First-principles data

| compound | space group | functional | result |
|---|---|---|---|
| GaV2O6 | P4_2nm, #102 | DFT-HSE06 | calculated E_gap 2.36 eV |
| Nd11Ni4In9 | Cmmm | DFT-r2SCAN | EFG Vzz (Ni) 6.99 ×10²¹ V/m²; quadrupole asymmetry parameter for nickel 0.57; abs(CQ) for Ni 27.4 MHz; maximum nickel nuclear quadrupole resonance (NQR) frequency 14.4 MHz |
| AcInO2Se | P2_1/m, #11 | DFT-HSE06 | calculated minimum vertical gap between the valence and conduction bands 2.68 eV; calculated band gap including spin-orbit coupling 2.50 eV; calculated direct gap Eg,dir with spin-orbit coupling included 2.61 eV |
| ZrIrAl | Amm2, #38 | DFT-r2SCAN | bare plasma frequency ωpl 2.81 eV; root-mean-square Fermi velocity 2.90 ×10⁵ m/s; interconnect figure of merit ρλ 19.7 ×10⁻¹⁶ Ω m²; minimum plasma frequency 2.55 eV; maximum plasma frequency 3.13 eV; product of bulk resistivity and mean free path (ρ0λ) along the optimal axis 16.7 ×10⁻¹⁶ Ω m² |
| CuCrZrS4 | Cm, #8 | DFT-r2SCAN | first-order pressure coefficient of the electronic gap -40.1 meV/GPa; calculated bandgap volume deformation potential αV 2.57 eV; calculated rate of change of the minimum vertical gap with the natural logarithm of volume 2.30 eV; d ln μ/d ln V of the magnetic moment μ 0.27; bulk modulus of elasticity 64.0 GPa |
| CaPt2Al3 | P6/mmm | DFT-r2SCAN | average QTAIM charge of Ca 1.42 e; average QTAIM charge of Pt -3.11 e; average QTAIM charge of Al 1.60 e |
| Sc2ZrRh | P4/mmm, #123 | DFT-r2SCAN | reflectivity at 450 nm 52 %; reflectivity at 550 nm 54 %; reflectivity at 633 nm 54 %; reflectivity at 650 nm 53 % |
| brackebuschite (Pb2MnV2O8(OH)) | - | r²SCAN+U | formation energy -2.00 eV atom⁻¹ |
| TaGe | Immm | DFT-r2SCAN | elastic tensor component C44 115 GPa; elastic tensor component C55 77.0 GPa; elastic tensor component C66 56.8 GPa |
| AgMn2PaO6 | R3 | r²SCAN+U | average Bader volume per Ag atom 16.8 Å³; average Bader volume per Mn atom 8.2 Å³; average Bader volume per Pa atom 16.3 Å³; average Bader volume per O atom 12.1 Å³ |
| CaVF6 | C2/m, #12 | r²SCAN+U | formation energy -3.49 eV atom⁻¹ |
| Rb2TlZnCl5 | I4/mcm, #140 | r²SCAN shifted to the HSE06 gap+SOC | static refractive index n(0) 1.76; optical permittivity ε_opt 3.10; RI at 589 nm 1.79; long-wavelength birefringence 0.031; birefringence (λ = 589 nm) 0.040; constringence 31 |